First-principles data

crystal & space group & system & functional & remark & result & observed \\
\hline
Sn2Ge3SiN8 & Cm, #8 & - & DFT (PBEsol) & - & lowest optical phonon frequency at Γ (imaginary shown as negative) 124.9 cm⁻¹ & - \\
B2 NiAl & Pm-3m, #221 & - & PET-OMat-S (machine-learned potential) & - & relative energy E_rel (reference: P213 structure) -16.90 meV/atom & - \\
Rb4HfSe4 & P-43m, #215 & - & DFT (PBEsol) & - & calculated band gap 2.51 eV & - \\
HfSnS4 & P-3m1, #164 & at p = 0.5 GPa & PBE0 & - & calculated band gap 2.37 eV & - \\
Zr6CN5 & P-3m1, #164 & - & DFT (PBE) & - & E_f -1.64 eV atom⁻¹ & - \\
YAg2InH8 & I-4, #82 & - & DFT (PBE) & - & calculated minimum direct band gap 0.474 eV & - \\
BaSnO2Te & P4/mmm, #123 & - & DFT (PBEsol) & - & calculated density 6.328 g/cc; average nearest-neighbor distance 2.512 Å; a-axis length 4.435 Å; unit cell dimension c 5.544 Å; average distance from the Te site to its 2 nearest neighbors 2.772 Å & - \\
TiSiO4 & Cmmm, #65 & - & DFT (PBEsol) & doubtful & low-frequency dielectric constant 105.0 & Ti0.5Si0.5O2 (alloy): static permittivity = 23 (sol-gel film calcined at 600 C, 0.5 kHz to 13 MHz, approximate) \\
MgPbHfTiO6 & Amm2, #38 & at p = 6 GPa & DFT (PBEsol) & - & conduction-band effective mass 0.86 mₑ & - \\
ordered GeS0.5Se0.5 & P21/m, #11 & uniaxial strain ε = -1.6% along [100] & DFT (PBE) & - & direction-averaged hole mass mh (harmonic mean) 0.412 mₑ & - \\
kesterite Cu2ZnSnS4 & - & +3% (001) biaxial strain & TASK & - & calculated band gap 0.73 eV & - \\
NiAuSn8 & C222, #21 & - & DFT (PBE) & - & maximum first-shell bond length around gold 2.950 Å & - \\
ordered Ge0.5Si0.5O2 & Cmmm, #65 & - & rigid-ion Morse (force field) & - & mean atomic volume 8.9 Å3/atom & - \\
CoNi2Cu2 & R3m, #160 & (0001)-plane biaxial strain: -1.5%, cell clamped out of plane & EAM (force field) & - & E_strain 6.625 meV/atom; average of the two in-plane principal stresses (tension taken as positive) -6.586 GPa & - \\
B8 BaO & - & - & vdW-DF & - & mean atomic volume 21.8 Å3/atom & - \\
Ba2HfReO6 & P4/mmm & - & SCAN & - & average DOS within approximately ±0.2 eV of the Fermi level 0.246 states/eV per atom & - \\